1. Ta4FeAs (tantalum iron arsenide) (P4/mcc, #124): DFT (r2SCAN) N(EF) with SOC 0.57 per eV per atom